Simulation summary

crystal	system	method	remark	result
an O vacancy near the interface of amorphous SiO2 on amorphous InGaZnO4	1.6 Å into the amorphous SiO2 from interface 1	HSE06 hybrid DFT	one site in one model; one charge is only metastable; this method missed its lab check	(+2/0) charge transition level above the a-InGaZnO₄ VBM 3.17 eV
a Ga vacancy with added H near the interface of amorphous Al2O3 on amorphous InGaZnO4	2.2 Å into the amorphous InGaZnO4 from interface 1	HSE06 hybrid DFT	one site in one model; the glass itself may hold the carrier; the passivant doesn't stay bonded at the defect; includes a wider rearrangement of the stack; an unsure charge correction; its depth differs with its charge; this method missed its lab check	(0/-2) charge transition level above the a-InGaZnO₄ VBM 1.83 eV